PtAl [Pmma], cell parameters taken from CoPt | r2SCAN | D(E) averaged from about 0.4 eV below to about 0.4 eV above EF: 0.255 states/eV per atom | highest Γ-point phonon frequency of the simulation cell: 372.7 cm^-1
La2ZnHg5Si2 [Amm2] | r2SCAN | D(E) averaged from about 0.4 eV below to about 0.4 eV above EF: 0.311 states/eV per atom | highest Γ-point phonon frequency of the simulation cell: 327.8 cm^-1 | mixing enthalpy with respect to I4mm LaZn₃Si and I4mm LaHg₃Si: -8.532 meV atom⁻¹
Ru₆WNbSi₄ [I4/mmm], [001] axis strained uniaxially by +1% | HISS | D(E) averaged from about 0.4 eV below to about 0.4 eV above EF: 0.319 states/eV per atom
SnAg₂BeTe₄ [I4̄2m] | PBEsol | D(E) averaged from about 0.4 eV below to about 0.4 eV above EF: 0.274 states/eV per atom | VRH shear modulus G: 16.03 GPa | Young's modulus (Voigt–Reuss–Hill average): 43.34 GPa | elastic constant C11: 60.36 GPa | elastic constant C12: 41.92 GPa | elastic constant C13: 42.17 GPa
PbZr₂Y₂Sb [Imma] | HSE06 | D(E) averaged from about 0.4 eV below to about 0.4 eV above EF: 0.598 states/eV per atom
GaAl₂Zr₆C₃ [C2/m], (001) biaxial strain, ε = -3% | r2SCAN+SOC | D(E) averaged from about 0.4 eV below to about 0.4 eV above EF: 0.385 states/eV per atom | elastic strain energy: 29.79 meV atom⁻¹ | mean in-plane stress (negative in compression): -9.399 GPa
Pb₆GeSn₅ [P3m1] | MS-B86bl | D(E) averaged from about 0.4 eV below to about 0.4 eV above EF: 0.260 states/eV per atom
In₂Sc₄Y₂PN [I4/mmm] | r2SCAN+D3(BJ)-ATM | D(E) averaged from about 0.4 eV below to about 0.4 eV above EF: 0.490 states/eV per atom
Ti₈CN [Fm3̄m] | BLYP | D(E) averaged from about 0.4 eV below to about 0.4 eV above EF: 1.241 states/eV per atom
AlB2-type TiB2 [P6/mmm] | r2SCAN+SOC | D(E) averaged from about 0.4 eV below to about 0.4 eV above EF: 0.135 states/eV per atom
ordered TiSi₀.₅Ge₀.₅Te [P4̄m2] | vdW-DF3-opt2 (remark: doubtful: it relaxed to a cell whose proportions differ from the given one's by over 8%) | D(E) averaged from about 0.4 eV below to about 0.4 eV above EF: 0.351 states/eV per atom | mixing enthalpy with respect to P4/nmm TiGeTe and P4/nmm TiSiTe: 5.326 meV atom⁻¹
NiPt₄ [C2/m] | r2SCAN | D(E) averaged from about 0.4 eV below to about 0.4 eV above EF: 0.964 states/eV per atom | spin polarisation of the electronic states near the Fermi level: -5.78 % | largest atomic spin magnetic moment: 1.108 μ_B
HfSSe [P3m1] | LDA (VWN) | D(E) averaged from about 0.4 eV below to about 0.4 eV above EF: 0.294 states/eV per atom
CuMnNi₂ [C2/c] | HISS (remark: not the ground state) | D(E) averaged from about 0.4 eV below to about 0.4 eV above EF: 0.265 states/eV per atom | spin polarisation of the electronic states near the Fermi level: -16.46 % | largest atomic spin magnetic moment: 4.388 μ_B
ordered Zr₀.₅Ti₀.₅Zn₅ [C2/m] | HISS | D(E) averaged from about 0.4 eV below to about 0.4 eV above EF: 0.328 states/eV per atom | VRH shear modulus G: 54.30 GPa | Young's modulus (Voigt–Reuss–Hill average): 136.7 GPa | highest Γ-point phonon frequency of the simulation cell: 260.9 cm^-1 | ν (Hill average): 0.259 | polycrystalline longitudinal sound velocity: 4.842 km s⁻¹
ordered Ta₀.₅Nb₀.₅N [P6̄2m] | rMS-RPBEl | D(E) averaged from about 0.4 eV below to about 0.4 eV above EF: 0.088 states/eV per atom
SnNbHf [Fmm2] | AM05 | D(E) averaged from about 0.4 eV below to about 0.4 eV above EF: 0.798 states/eV per atom
Rh₉TiTa₂ [P3̄m1] | optB88-vdW | D(E) averaged from about 0.4 eV below to about 0.4 eV above EF: 0.687 states/eV per atom
1T-PtSe₂ | r2SCAN+rVV10+SOC | D(E) averaged from about 0.4 eV below to about 0.4 eV above EF: 0.182 states/eV per atom
SnPt₂Ba₂SbGe₄ [Amm2] | PBEsol (remark: doubtful: the average over energy may be far from the value at the Fermi level itself, and can even change the other way) | D(E) averaged from about 0.4 eV below to about 0.4 eV above EF: 0.328 states/eV per atom
V₆GeSn₅ [P3m1] | MS-B86bl (remark: doubtful: the run may have ended in a false, metastable or unconverged electronic or spin state) | D(E) averaged from about 0.4 eV below to about 0.4 eV above EF: 0.806 states/eV per atom | spin polarisation of the electronic states near the Fermi level: 8.54 % | largest atomic spin magnetic moment: 2.001 μ_B
ordered Ba₂.₅Sr₀.₅Zn [I4/mmm] | PBEsol | D(E) averaged from about 0.4 eV below to about 0.4 eV above EF: 1.204 states/eV per atom | VRH shear modulus G: 9.96 GPa | Young's modulus (Voigt–Reuss–Hill average): 24.13 GPa | highest Γ-point phonon frequency of the simulation cell: 104.3 cm^-1 | mixing enthalpy with respect to P4/mmm Sr₃Zn and P4/mmm Ba₃Zn: -1.667 meV atom⁻¹ | ν (Hill average): 0.211
Hf3WO8 [Immm], on the lattice of Ir3WO8 | r2SCAN | D(E) averaged from about 0.4 eV below to about 0.4 eV above EF: 0.461 states/eV per atom
4Hb-TaS₂, biaxially strained by +1% in the (0001) plane, cell otherwise fixed | MVS | D(E) averaged from about 0.4 eV below to about 0.4 eV above EF: 0.520 states/eV per atom
MoTaTi₆Ge₄ [C2/m] | N12 | D(E) averaged from about 0.4 eV below to about 0.4 eV above EF: 0.738 states/eV per atom
RuMo₃CN [C2] | HSE06 | D(E) averaged from about 0.4 eV below to about 0.4 eV above EF: 0.472 states/eV per atom
Sn4Ge7Si [P3m1], -2% biaxial strain in the (0001) plane | HSE06 | D(E) averaged from about 0.4 eV below to about 0.4 eV above EF: 0.122 states/eV per atom | mean in-plane stress (negative in compression): -2.721 GPa
BiIn₄CaSb [Cm] | r2SCAN (remark: doubtful: it relaxed to a cell whose proportions differ from the given one's by over 8%) | D(E) averaged from about 0.4 eV below to about 0.4 eV above EF: 0.468 states/eV per atom | VRH shear modulus G: 10.05 GPa | Young's modulus (Voigt–Reuss–Hill average): 27.56 GPa | highest Γ-point phonon frequency of the simulation cell: 172.5 cm^-1 | mixing enthalpy with respect to C2/m CaIn₄Bi₂ and C2/m CaIn₄Sb₂: 3.406 meV atom⁻¹ | ν (Hill average): 0.372
InZnFe₄Ti₆ [I4/mmm] | PBEsol | D(E) averaged from about 0.4 eV below to about 0.4 eV above EF: 0.724 states/eV per atom | VRH shear modulus G: 71.30 GPa | Young's modulus (Voigt–Reuss–Hill average): 186.3 GPa | highest Γ-point phonon frequency of the simulation cell: 344.8 cm^-1 | mixing enthalpy with respect to P4/mmm Ti₃Fe₂Zn and P4/mmm Ti₃Fe₂In: 14.70 meV atom⁻¹ | ν (Hill average): 0.306
Ir₂EuGe₂ [Fmmm] | r2SCAN | D(E) averaged from about 0.4 eV below to about 0.4 eV above EF: 1.022 states/eV per atom | spin polarisation of the electronic states near the Fermi level: 73.59 % | largest atomic spin magnetic moment: 6.810 μ_B
SnAu₂Sr₂ [C2/m] | rev-vdW-DF2 | D(E) averaged from about 0.4 eV below to about 0.4 eV above EF: 0.357 states/eV per atom
MnFePt2Ni8 [C2/m] | HISS | D(E) averaged from about 0.4 eV below to about 0.4 eV above EF: 0.230 states/eV per atom | spin polarisation of the electronic states near the Fermi level: -16.34 % | largest atomic spin magnetic moment: 4.380 μ_B